First-principles data

compound, space group, case, functional, remark, result
(-111)-oriented monoclinic HfO2 after surface hydroxylation (2.3 × 10¹⁴ terminal and 2.3 × 10¹⁴ bridging OH groups/cm²), -, "N atom (in C8H24N4Ta; bonded to 2 C and Ta, and to Hf of the surface) of the adsorbed product of the step O-H* + Ta(NMe2)5 → O-Ta(NMe2)4* + HNMe2, coverage 0.76 per nm²", r²SCAN ΔSCF on r²SCAN+rVV10 geometries, not checked against measurements; the product may have lower forms, "core-level N 1s binding-energy shift relative to N bonded to 2 C and Ta in gaseous Ta(NMe2)5, a mean over 5 such atoms -0.08 eV; initial-state component of the N 1s core-level shift (CLS) with respect to N bonded to 2 C and Ta in the free Ta(NMe2)5 molecule, averaged over the 5 such atoms 0.78 eV; ΔBE_FS(N 1s) vs. N bonded to 2 C and Ta in gas-phase Ta(N(CH3)2)5, averaged over 5 such atoms -0.86 eV"
β-silicon nitride, P63/m, "substitutional tantalum impurity at the silicon site (Ta_Si), charge -1, atom: N with 2 Si at 1.68 to 1.70 Å and 1 Ta at 1.99 Å, 2.0 Å from the defect", r²SCAN ΔSCF, such values missed their lab check; the ground state's spin is unsure, N 1s XPS chemical shift vs. the equivalent site in the defect-free crystal -1.11 eV; N 1s core-level binding energy shift relative to the average over N sites in the perfect crystal -1.41 eV; initial-state contribution to the N 1s core-level shift relative to the same site in the perfect crystal -0.79 eV; core-hole screening component of the nitrogen 1s XPS chemical shift vs. the same crystallographic site in the defect-free crystal -0.32 eV
α-cristobalite SiO2(101) surface with 2.4 OSi(CH3)3 and 2.4 OH groups per nm², -, "N atom (in a molecule with no bond to the surface; bonded to H, C and N; donating an H bond to O) of intact adsorbed 1,2,4-triazole, coverage 0.61 per nm²", PBEsol ΔSCF on r²SCAN+rVV10 geometries, not checked against measurements; one of several forms of this termination, "core-level N 1s binding-energy shift (relative to N bonded to H, C and N in gaseous triazole) -1.45 eV"
bare Cu(100), -, "N atom (in FN; bonded to F, and to 4 Cu of the surface) of reacted NF3 (split into FN (on Cu) and 2 × F (on Cu)), coverage 0.99 per nm²", PBEsol ΔSCF on r²SCAN+rVV10 geometries, not checked against measurements; other products may be lower, EB(N 1s) + Φ(adsorbate-free surface) − EB(N 1s of N bonded to 3 F in gas-phase NF3) -10.83 eV